a-InGaZnO (In:Ga:Zn = 1:4:1), O atom (bonded to 3 Ga; 3.14 Å from the defect) at interstitial H (charge -1; as H on metal; nearest metals Zn at 1.8 Å, In at 1.9 Å, Ga at 2.9 Å, Zn at 2.9 Å and In at 3.1 Å) by DFT-r2SCAN (remark: such values missed their lab check; a learned potential made the glass; usually not the lowest form at this charge) -> electric quadrupole coupling constant C_Q of the O-17 nucleus 4.19 MHz, quadrupole asymmetry parameter η 0.81
amorphous Ga-Zn-O with Ga:Zn = 1:1, O atom (bonded to 1 Ga and 3 Zn; 3.53 Å from the defect) at interstitial H (charge -1; as a hydroxyl; nearest metals Zn at 2.4 Å, Ga at 2.4 Å, Zn at 2.4 Å, Zn at 2.6 Å and Ga at 3.2 Å) by LAK on r2SCAN geometries (remark: such values missed their lab check; a learned potential made the glass; metals trap two of the electrons; includes a lasting rearrangement of the glass) -> electric quadrupole coupling constant C_Q of the O-17 nucleus 2.48 MHz
a-InGaZnO (In:Ga:Zn = 1:2:1), O atom (bonded to 1 In and 2 Ga at 1.84 to 2.06 Å), quenched sample no. 8, free of defects by DFT-r2SCAN (remark: such values missed their lab check; a learned potential made the glass) -> electric quadrupole coupling constant C_Q of the O-17 nucleus 5.05 MHz, quadrupole asymmetry parameter η 0.23
amorphous Ga-Zn-O with Ga:Zn = 5:1, O atom (bonded to 3 Ga; 3.02 Å from the defect) at an O vacancy holding one H (charge -1; as H on metal; the missing O was bonded to 2 Ga and 1 Zn; nearest metals Ga at 1.6 Å, Ga at 1.6 Å, Zn at 2.3 Å, Ga at 2.9 Å and Ga at 3.1 Å) by HSE06 on r2SCAN geometries (remark: such values missed their lab check; a learned potential made the glass; metals trap two of the electrons) -> electric quadrupole coupling constant C_Q of the O-17 nucleus 6.27 MHz
a-InGaZnO (In:Ga:Zn = 10:1:1), O atom (bonded to 4 In; 3.83 Å from the defect) at an O vacancy holding two H (charge +2; as one H on metal and a hydroxyl; the missing O was bonded to 2 In and 1 Ga; nearest metals Ga at 1.8 Å, In at 2.0 Å, In at 2.3 Å, In at 3.2 Å and In at 3.5 Å) by LAK on r2SCAN geometries (remark: such values missed their lab check; a learned potential made the glass) -> electric quadrupole coupling constant C_Q of the O-17 nucleus 2.86 MHz
non-crystalline InGaZnO4, O atom (bonded to 1 In, 1 Ga and 1 Zn; 3.02 Å from the defect) at an O vacancy holding one H (charge -1; as H on metal; the missing O was bonded to 1 In, 1 Ga and 1 Zn; nearest metals Zn at 1.7 Å, In at 1.9 Å, Ga at 2.3 Å, Ga at 2.6 Å and Ga at 3.1 Å) by DFT-r2SCAN (remark: such values missed their lab check; a learned potential made the glass; it may ionize in a larger cell; metals trap two of the electrons, and in HSE06 such forms are almost never as stable as charge +1) -> electric quadrupole coupling constant C_Q of the O-17 nucleus 5.15 MHz, quadrupole asymmetry parameter η 0.78
non-crystalline Ga2O3, O atom (bonded to 3 Ga; 2.77 Å from the defect) at interstitial H (charge -1; as a hydroxyl; nearest metals Ga at 2.4 Å, Ga at 2.6 Å, Ga at 3.0 Å, Ga at 3.4 Å and Ga at 3.4 Å) by LAK on r2SCAN geometries (remark: such values missed their lab check; a learned potential made the glass; metals trap two of the electrons; includes a lasting rearrangement of the glass) -> electric quadrupole coupling constant C_Q of the O-17 nucleus 4.54 MHz
amorphous In-Zn-O with In:Zn = 1:3, O atom (bonded to 4 Zn at 1.94 to 2.05 Å), quenched sample no. 7, free of defects by DFT-r2SCAN (remark: such values missed their lab check; a learned potential made the glass) -> electric quadrupole coupling constant C_Q of the O-17 nucleus 2.16 MHz, quadrupole asymmetry parameter η 0.54
non-crystalline In2O3, O atom (bonded to 4 In at 2.10 to 2.46 Å), quenched sample no. 7, free of defects by HSE06 on r2SCAN geometries (remark: such values missed their lab check; a learned potential made the glass) -> electric quadrupole coupling constant C_Q of the O-17 nucleus -2.89 MHz
a-InGaZnO (In:Ga:Zn = 1:1:2), O atom (bonded to 2 In and 2 Zn; 3.31 Å from the defect) at an O vacancy (charge +2; the missing O was bonded to 1 Ga and 3 Zn; nearest metals Zn at 1.7 Å, Zn at 2.4 Å, Ga at 2.4 Å, Zn at 3.0 Å and Ga at 3.3 Å) by DFT-r2SCAN (remark: such values missed their lab check; a learned potential made the glass; includes a lasting rearrangement of the glass; the sign means little, as η is near 1) -> electric quadrupole coupling constant C_Q of the O-17 nucleus 1.15 MHz, quadrupole asymmetry parameter η 0.92
amorphous In-Ga-Zn oxide (In:Ga:Zn = 2:3:1), O atom (bonded to 2 In and 1 Ga at 1.81 to 2.12 Å), defect-free, quenched sample 4 by DFT-r2SCAN (remark: such values missed their lab check; a learned potential made the glass) -> electric quadrupole coupling constant C_Q of the O-17 nucleus 4.51 MHz, quadrupole asymmetry parameter η 0.36
a-InGaZnO (In:Ga:Zn = 2:1:3), O atom (bonded to 2 In and 1 Ga; 2.26 Å from the defect) at an O vacancy (charge +2; the missing O was bonded to 1 In, 1 Ga and 2 Zn; nearest metals Zn at 2.1 Å, Zn at 2.3 Å, In at 2.4 Å, Ga at 2.4 Å and Zn at 3.3 Å) by HSE06 on r2SCAN geometries (remark: such values missed their lab check; a learned potential made the glass) -> electric quadrupole coupling constant C_Q of the O-17 nucleus 3.88 MHz
a-InGaZnO (In:Ga:Zn = 3:2:1), O atom (bonded to 2 In and 2 Ga at 1.88 to 2.34 Å), quenched sample no. 7, free of defects by DFT-r2SCAN (remark: such values missed their lab check; a learned potential made the glass) -> electric quadrupole coupling constant C_Q of the O-17 nucleus 3.10 MHz, quadrupole asymmetry parameter η 0.62
amorphous Ga-Zn-O with Ga:Zn = 1:2, O atom (bonded to 2 Ga and 1 Zn; 2.92 Å from the defect) at interstitial H (charge -1; as H on metal; nearest metals Zn at 1.6 Å, Zn at 1.7 Å, Ga at 2.5 Å, Zn at 2.9 Å and Zn at 2.9 Å) by LAK on r2SCAN geometries (remark: such values missed their lab check; a learned potential made the glass; usually not the lowest form at this charge; includes a lasting rearrangement of the glass) -> electric quadrupole coupling constant C_Q of the O-17 nucleus 4.98 MHz
a-InGaZnO (In:Ga:Zn = 4:1:1), O atom (bonded to 1 In, 1 Ga and 1 Zn; 2.71 Å from the defect) at an O vacancy holding one H (charge -1; as H on metal; the missing O was bonded to 2 In, 1 Ga and 1 Zn; nearest metals In at 1.7 Å, Ga at 1.8 Å, Zn at 2.3 Å, In at 2.5 Å and Zn at 3.8 Å) by DFT-r2SCAN (remark: such values missed their lab check; a learned potential made the glass; metals trap two of the electrons, and in HSE06 such forms are almost never as stable as charge +1) -> electric quadrupole coupling constant C_Q of the O-17 nucleus 3.50 MHz, quadrupole asymmetry parameter η 0.48
amorphous In-Ga oxide (In:Ga = 2:1), O atom (bonded to 2 In and 1 Ga; 2.66 Å from the defect) at an O vacancy holding two H (charge 0; as two H on metals; the missing O was bonded to 4 In; nearest metals In at 2.2 Å, In at 2.2 Å, In at 2.3 Å, In at 2.4 Å and Ga at 3.7 Å) by HSE06 on r2SCAN geometries (remark: such values missed their lab check; a learned potential made the glass) -> electric quadrupole coupling constant C_Q of the O-17 nucleus 5.06 MHz
a-InGaZnO (In:Ga:Zn = 5:1:6), O atom (bonded to 2 In and 3 Zn; to 1 In and 3 Zn without the defect; 3.85 Å from the defect) at interstitial H (charge +1; as a hydroxyl; nearest metals Zn at 2.5 Å, Zn at 2.5 Å, Zn at 2.5 Å, Zn at 2.6 Å and Zn at 2.8 Å) by HSE06 on r2SCAN geometries (remark: such values missed their lab check; a learned potential made the glass; includes a lasting rearrangement of the glass) -> electric quadrupole coupling constant C_Q of the O-17 nucleus -2.21 MHz
a-InGaZnO (In:Ga:Zn = 1:3:6), O atom (bonded to 1 In and 2 Ga; 3.40 Å from the defect) at an O vacancy with one H 3.7 Å away (charge -1; as H on metal; the missing O was bonded to 1 Ga and 3 Zn; the metals nearest to the vacant site are Ga at 1.3 Å, Ga at 1.7 Å, Zn at 2.3 Å, Zn at 3.3 Å and Zn at 3.4 Å) by HSE06 on r2SCAN geometries (remark: such values missed their lab check; a learned potential made the glass; metals trap two of the electrons, and in HSE06 such forms are almost never as stable as charge +1) -> electric quadrupole coupling constant C_Q of the O-17 nucleus 5.37 MHz
amorphous In-Zn oxide (In:Zn = 1:1), O atom (bonded to 2 In and 1 Zn at 1.99 to 2.14 Å), defect-free, quenched sample 5 by HSE06 on r2SCAN geometries (remark: such values missed their lab check; a learned potential made the glass) -> electric quadrupole coupling constant C_Q of the O-17 nucleus 5.33 MHz
amorphous In-Zn-O with In:Zn = 1:2, O atom (bonded to 2 In and 2 Zn at 1.92 to 2.25 Å), quenched sample no. 6, free of defects by DFT-r2SCAN (remark: such values missed their lab check; a learned potential made the glass; the sign means little, as η is near 1) -> electric quadrupole coupling constant C_Q of the O-17 nucleus 1.52 MHz, quadrupole asymmetry parameter η 0.93
a-InGaZnO (In:Ga:Zn = 1:1:4), O atom (of a hydroxyl; neighbours Zn at 2.05 Å (which has 4 O), Zn at 2.08 Å (4 O), In at 2.48 Å (5 O); H at 0.968 Å; 0.97 Å from the defect) at an O vacancy holding two H (charge +2; as one H on metal and a hydroxyl; the missing O was bonded to 1 In, 1 Ga and 2 Zn; nearest metals Ga at 1.9 Å, Zn at 2.0 Å, In at 2.6 Å, Ga at 3.3 Å and Zn at 3.5 Å) by LAK on r2SCAN geometries (remark: such values missed their lab check; a learned potential made the glass; the structure isn't a minimum in HSE06) -> electric quadrupole coupling constant C_Q of the O-17 nucleus -6.84 MHz, quadrupole asymmetry parameter η 0.57
a-InGaZnO (In:Ga:Zn = 5:1:3), O atom (bonded to 2 In and 1 Ga; 2.55 Å from the defect) at an O vacancy (charge +2; the missing O was bonded to 1 In, 1 Ga and 1 Zn; nearest metals Ga at 1.8 Å, Zn at 2.1 Å, In at 2.4 Å, Zn at 3.3 Å and In at 3.4 Å) by HSE06 on r2SCAN geometries (remark: such values missed their lab check; a learned potential made the glass) -> electric quadrupole coupling constant C_Q of the O-17 nucleus 5.72 MHz
amorphous In-Zn oxide (In:Zn = 5:1), O atom (bonded to 4 In; 3.68 Å from the defect) at an O vacancy holding one H (charge -1; as H on metal; the missing O was bonded to 3 In; nearest metals In at 1.8 Å, In at 2.1 Å, In at 2.4 Å, In at 3.4 Å and In at 3.6 Å) by DFT-r2SCAN (remark: such values missed their lab check; a learned potential made the glass; it may ionize in a larger cell; metals trap two of the electrons, and in HSE06 such forms are almost never as stable as charge +1) -> electric quadrupole coupling constant C_Q of the O-17 nucleus 1.37 MHz, quadrupole asymmetry parameter η 0.70
amorphous Ga-Zn oxide (Ga:Zn = 2:1), O atom (bonded to 3 Ga and 1 Zn at 1.86 to 2.13 Å), defect-free, quenched sample 6 by DFT-r2SCAN (remark: such values missed their lab check; a learned potential made the glass) -> electric quadrupole coupling constant C_Q of the O-17 nucleus 3.98 MHz, quadrupole asymmetry parameter η 0.61